Computed values

[r2SCAN+rVV10 with HSE06 band edges] Pm-3m SrTiO3(110) on P-4m2 AlGaAs2(100) [zincblende (110)]: valence band offset (SrTiO3 relative to AlGaAs2) = -3.21 eV, conduction band offset (SrTiO3 relative to AlGaAs2) = -1.62 eV
[r2SCAN+rVV10 with HSE06 band edges] Fm-3m BaF2(110) on Fm-3m MgO(100): valence band offset (BaF2 relative to MgO) = -3.55 eV, conduction band offset (BaF2 relative to MgO) = -1.41 eV
[r2SCAN+rVV10] Mo(111) grown on CdF2(111) (remark: this method failed a lab check: work of separation): work per unit area to separate the interface into two free surfaces = 1.49 J m⁻²
[r2SCAN+rVV10] LiZn(111) grown on TaON(100) (remark: this method failed a lab check: work of separation): work per unit area to separate the interface into two free surfaces = 1.38 J m⁻²